Simulation summary

crystal  space group  system  method  remark  result
ZrRu2Si2(100) slab  I4/mmm, No. 139  6.1 Å film  HISS  -  E_vac − E_F 4.76 eV
Zr3NbS8  R-3m, No. 166  neutral S vacancy (next to 3 Zr), 24-atom cell  HISS  -  average DOS within approximately ±0.4 eV of the Fermi level 0.378 states/eV per atom
Ca3Co4Ga2(001) slab  C2/m, No. 12  7.7 Å film  r2SCAN  doubtful  average DOS within approximately ±0.2 eV of the Fermi level 0.584 states/eV per atom; DOS spin polarization near E_F -38.78 %
LiZrRhSn  F-43m, No. 216  -  r2SCAN+rVV10  -  electron band mass 2.47 m0
Sc2Rh6B  Fm-3m, No. 225  neutral Rh on the Sc site, 36-atom cell, from the pure elements  PBEsol  doubtful  defect formation enthalpy ΔH_f 3.54 eV
In5NP3As  R3m  (11-20) surface, 6.1 Å film  HSE06  -  calculated band gap 1.45 eV
ordered W0.5Mo0.5SeTe  C2/m, No. 12  -  vdW-DF  -  calculated band gap 0.57 eV
BaCa3Ge2  Pmc21  (110) surface, 8.6 Å film  HISS+SOC  doubtful: it includes the strain energy of another functional's geometry  specific surface energy 0.66 J/m²
U2Ni2Sn(100) slab  P4/mbm, No. 127  13.3 Å film  PBEsol  -  specific surface energy 1.84 J/m²
Mg6Y6PdPtAg2Al2  P-6, No. 174  -  SevenNet-0 (machine-learned potential)  -  formation energy from the elements -0.50 eV/atom
ordered In0.25Al0.375Ga0.375Te0.5S0.5  Cm, No. 8  -  r2SCAN+D3(BJ)  doubtful: the gap is so narrow that the bands may be inverted  m_h* (harmonic average over directions) 0.302 m0
NiAuZn3  P21/m  -  PET-OMat-S (machine-learned potential)  -  Voigt–Reuss–Hill shear modulus 28.70 GPa; VRH-averaged elastic modulus E 79.34 GPa; VRH Poisson's ratio 0.382; aggregate compressional wave velocity V_P 3.787 km/s; transverse sound velocity v_t of the polycrystalline aggregate 1.654 km/s; Θ_D (elastic) 229.1 K
MnNiN2  I-42d, No. 122  Fe on the Ni site, 1 in 8  PBEsol  -  substitution energy -0.80 eV
Ca4PBr5  C2/m  (010) surface, 8.3 Å film  LDA  doubtful: it includes the strain energy of another functional's geometry  specific surface energy 0.59 J/m²
MgZn2Te3  P2_1, No. 4  Cd on the Zn site (site 1 of 2), 1 in 8  M06-2X  -  calculated maximum bandgap in the neighbourhood of the Fermi energy 4.895 eV; calculated gap between the highest occupied and lowest unoccupied levels 4.895 eV
Mg4Pt2PdAu  R-3m, No. 166  neutral Mg vacancy (14-fold site), 32-atom cell, from the pure elements  PBEsol  doubtful  defect formation enthalpy ΔH_f 2.78 eV
CaCuAl  Pnma  (100) surface, 14.0 Å film  r2SCAN  -  E_vac − E_F 3.90 eV
Ga7P2As2Sb3  P1, No. 1  Cd on the Ga site (next to 4 Sb), 1 in 14  r2SCAN+D3(BJ)  -  substitution energy 0.89 eV
TaSi6C7  R3m, No. 160  -  PBEsol  -  formation energy from the elements -0.15 eV/atom
Sc3GaO  Pmmm, No. 47  -  SevenNet-l3i5 (machine-learned potential)  -  atomic volume 17.0 Å³/atom
Mo3S5Te  Cm, No. 8  -  rVV10  -  electron band mass 0.71 m0
Y2FeC2  C2/m  (001) surface, 5.6 Å film  r2SCAN  doubtful: the cell isn't fully relaxed  net magnetization 0.44 μ_B/atom
Hf3Al2  P42/mnm  -  r2SCAN+SOC  -  calculated band gap 0.00 eV
TaW2Mo(110) slab  Fm-3m, No. 225  4.5 Å film  r2SCAN  -  mean nearest-neighbour (NN) spacing 2.608 Å; extent of the slab's atomic coordinates along the surface normal 2.371 Å; minimum distance between any two atoms 2.582 Å